When Ti2MoPd (P4/mmm) is calculated with HSE06, the volume is 15.6 Å³/atom.

We ran BEEF-vdW on AgSc2AsSe2 (I-4m2) and found that its hole mass (harmonic mean over directions) is 1.011 m_e, its shear modulus (Hill average) is 8.42 GPa, its Young's modulus (Hill average) is 23.80 GPa, its elastic constant C11 is 63.21 GPa and its elastic constant C12 is 37.29 GPa.

We ran MACE-MPA-0 (machine-learned potential) on Sc3TiAu4 (P4/mmm, tetragonal) and found that its shear modulus (Hill average) is 35.41 GPa, its Young's modulus (Hill average) is 94.15 GPa, its elastic constant C11 is 119.6 GPa, its elastic constant C12 is 77.46 GPa, its elastic constant C13 is 78.20 GPa and its elastic constant C33 is 120.7 GPa.

When NiGa2Se4 (I-42m, tetragonal) is calculated with PBEsol (remark: doubtful), the lattice constant c is 11.07 Å.

We ran r2SCAN on Sr2Al3 (Fdd2, orthorhombic) and found that its resistivity at 300 K is 142.9 μΩ cm.

We ran HSE06 on Y2ScCu3 (P4/mmm, tetragonal) and found that its volume is 20.0 Å³/atom.

We ran rev-vdW-DF2 on ZrRu2Sn (Fm-3m, cubic) (-0.5% (001) biaxial strain) and found that its volume is 16.9 Å³/atom.

When CdGa4Bi4Te (R3m) (+3% biaxial strain in the (11-20) plane) is calculated with PBEsol, the lowest optical phonon at the zone centre (negative if imaginary) is 21.37 cm⁻¹.